Formula	Space group	System	Method	Remark	Substitution energy [eV]
chalcopyrite MgSiAs2	I-42d	Y substituting for Mg, 1 in 16	HSE06 hybrid DFT	doubtful: it includes the strain energy of another functional's geometry	0.46
hexagonal SrAg2Al3	P6/mmm	Zn substituting for Ag, 1-in-12 replacement	r2SCAN meta-GGA	-	0.11
tetragonal SnSi9	I-4	Al substituting for Sn, 1-in-4 replacement	WC	doubtful: it includes the strain energy of another functional's geometry	0.36
D019 MoIr3	-	Ti substituting for Ir, 1-in-18 replacement	SOGGA	doubtful: it includes the strain energy of another functional's geometry	-0.62
triclinic Pb7S2Se3Te2	P-1	I substituting for Se (site 1 of 2), 1-in-6 replacement	SCAN	doubtful: it includes the strain energy of another functional's geometry	0.57
Ta5As2P3	P-6m2	Si substituting for As, 1 in 6	r²SCAN+SOC	doubtful: it includes the strain energy of another functional's geometry	1.14
trigonal Ag2Cu	P-3m1	Pb substituting for Ag (site 2 of 3), 1-in-24 replacement	BEEF-vdW	doubtful: it includes the strain energy of another functional's geometry	0.59
orthorhombic Sr2Au3Zn4Al	C222	Hg substituting for Au (5-fold site), 1-in-9 replacement	DFT (PBEsol)	-	0.57
tetragonal Sc2IrAg	P4/mmm	In substituting for Ir, 1-in-8 replacement	DFT-LDA	doubtful: it includes the strain energy of another functional's geometry	0.96
MnIr2Ga	Fm-3m	Cr substituting for Mn, 1 in 8	r2SCAN meta-GGA	-	0.32
orthorhombic Ca2RhPdSn4	Amm2	Ag substituting for Rh, 1-in-4 replacement	BEEF-vdW	doubtful: it includes the strain energy of another functional's geometry	1.21
tetragonal V7Pd	I4/mmm	Au substituting for Pd, 1-in-4 replacement	r2SCAN meta-GGA	-	0.35
L12 TiIr3	-	vanadium substituting for Ti, 1-in-8 replacement	DFT (PBEsol)	-	0.84
monoclinic Zn2SSe	Pm	N substituting for Se (site 2 of 4), 1-in-8 replacement	DFT-LDA	doubtful: it includes the strain energy of another functional's geometry	2.29
monoclinic Y3Ag3Al8	C2/m	Si substituting for Al (5-fold site), 1-in-16 replacement	HSE06 hybrid DFT	-	0.30
Ag2GeS3	Cmc21	In substituting for Ge, 1 in 6	LAK	doubtful: it includes the strain energy of another functional's geometry	-0.22